When a surface Si atom (bonded to 4 Si and Cl; 2.9 Å below the adsorbate-free surface's top heavy atom) beside intact adsorbed imidazole on (2×1)-reconstructed Si(100) surface with each dimer atom capped by one Cl (coverage 0.85 per nm²) is calculated with r2SCAN+rVV10 (remark: a bond of the surface opens), the length of the shortest silicon–silicon bond is 2.35 angstrom, the length of the longest silicon–silicon bond is 2.48 angstrom and the length of the Si–Cl bond is 2.52 angstrom.
When an I atom (bonded to Si of the surface; accepting an H bond from N) of reacted HfI4 (split into HfI3 (on N) and I (on Si)) on a-Si3N4 surface at coverages of 4.3 nm⁻² for NH2 and 4.3 nm⁻² for NH (coverage 0.86 per nm²) is calculated with r2SCAN ΔSCF on r2SCAN+rVV10 geometries (remark: its lab check passed, but had no case like this; one small patch, and a learned potential made the glass; the surface is metastable, as it has a lower form; other products may be lower), the E_B(I 3d5/2) (adsorbate-free surface E_vac = 0, calibrated to one experimental line) is 623.59 eV.
We ran r2SCAN+rVV10 on aluminum-doped Hf0.5Zr0.5O2 in the polar Pca2_1 phase, Al on 6.25% of cation sites with compensating V_O on 1.56% of O sites ((001) film at 0% biaxial strain, one quasi-random Hf15Zr15Al2O63 cell, uniform polarization reversal through the tetragonal structure) (remark: not checked against measurements; the tetragonal structure is distorted) and found that its ferroelectric switching energy barrier is 49.1 meV per formula unit, its reaction energy of polarization switching, E_final − E_initial, without dopant rearrangement is 38.3 meV per formula unit and its spontaneous polarisation along c, taken as half the switched charge is 43.3 μC/cm2.
We ran PBEsol on HSE06 geometries on Mn on Si's site in 4H-SiC in P63mc (4H polytype, charge -2, spin 5/2, on the hexagonal site of Si, about C3v symmetry, nucleus: Mn with 4 C at 2.06 to 2.07 Å, part of the defect and with the most spin) (remark: transition-metal guests' couplings missed their lab check; the orbital term is left out, and may be large) and found that its isotropic ⁵⁵Mn HFC a_iso is -58.8 MHz and its ⁵⁵Mn anisotropic hyperfine coupling b (A∥ = a + 2b) is -0.23 MHz.
When the reaction Rh(CH2CHCH2)(CO)2(g) + 1/4 N2H4(g) → Rh(s) + CH3CHCH2(g) + 2 CO(g) + 1/4 N2(g) is calculated with rev-vdW-DF2 (remark: this method missed its lab check, putting depositions too far uphill), the electronic energy of reaction is 0.61 eV, the Gibbs free energy of reaction at 200 °C and 1 bar partial pressure of each gas is -0.88 eV, the Gibbs free energy of reaction at 300 °C and 1 bar partial pressure of each gas is -1.16 eV and the Gibbs free energy of reaction at 400 °C and 1 bar partial pressure of each gas is -1.43 eV.
When monoclinic HfO2, space group P21/c, doped with manganese (3.12% of cation sites) and containing 1.56% compensating oxygen vacancies (stress-free, one quasi-random Hf31MnO63 cell) is calculated with HSE06 on r2SCAN+rVV10 geometries (remark: not checked against measurements), the computed band-gap energy (counting any defect levels) is 3.89 eV.
When Mo(HF)(NH)F2* dissociation to Mo(NH)F2* + HF* on β-Mo2N(001) (Mo/N termination) is calculated with RPBE//rev-vdW-DF2, the forward barrier E_a,fwd, referenced to the adsorbed reactant is 0.33 eV.
When the aqueous-phase transformation of octahedral [Ca(NH3)(OH)(H2O)4]⁺ (S = 0) into trigonal bipyramidal [Ca(NH3)(OH)(H2O)3]⁺ (S = 0) (balanced by liquid water) is calculated with LC-ωPBE-D3(BJ)/SMD//B3LYP-D4 with no outer waters (remark: not checked against measurements), the standard Gibbs energy change at 25 °C is 13.3 kJ mol⁻¹.
When a substrate-free Hf0.5Zr0.5O2 film with a thickness of 8 cation layers, cut parallel to the (011) plane of the polar Pca21 crystal (polar axis c, Hf and Zr in alternate planes, with 3 × (O replaced by 2 F) on each face per 37 Å² cell) is calculated with r2SCAN+rVV10 (remark: not checked against measurements; the k-mesh can miss a band edge), the bulk-based EA of the positively polarized surface is 4.36 eV and the electron affinity from the bulk CBM at the negative polar surface is 5.56 eV.
When a Ga atom (bonded to 4 O; 3.53 Å from the defect) at an O vacancy holding one H (charge -1; as H on metal; the missing O was bonded to 3 In; nearest metals In at 1.8 Å, In at 1.9 Å, In at 2.1 Å, Ga at 3.5 Å and In at 3.7 Å) in amorphous multicomponent oxide with In, Ga and Zn cations in a mole ratio of 3:1:1 is calculated with r2SCAN (remark: such values missed their lab check; a learned potential made the glass; it may ionize in a larger cell; metals trap two of the electrons, and in HSE06 such forms are almost never as stable as charge +1), the ⁷¹Ga QCC (C_Q) is -21.9 MHz and the quadrupolar asymmetry parameter η_Q is 0.36.
When a free-standing (10-10) film of 6 cation layers cut from wurtzite (P63mc) ZnO (2×1 cell, with 2 H2O taken up on each face per 34 Å² cell) is calculated with r2SCAN+rVV10 (remark: not checked against measurements; sensitive to the arrangement of H; the k-mesh can miss a band edge), the ionisation energy I (mean of top and bottom faces) is 5.82 eV, the depth of the conduction band minimum below the vacuum level, averaged over both faces is 4.28 eV and the computed band-gap energy (counting any surface states) is 1.54 eV.
When an O atom (bonded to 4 Zn; 3.84 Å from the defect) at interstitial H (charge +1; as a hydroxyl; nearest metals Zn at 2.5 Å, Zn at 2.7 Å, In at 2.7 Å, Zn at 2.7 Å and Ga at 2.8 Å) in amorphous multicomponent oxide with In, Ga and Zn cations in a mole ratio of 1:3:6 is calculated with LAK on r2SCAN geometries (remark: such values missed their lab check; a learned potential made the glass; includes a lasting rearrangement of the glass), the oxygen-17 quadrupolar coupling C_Q is 1.85 MHz.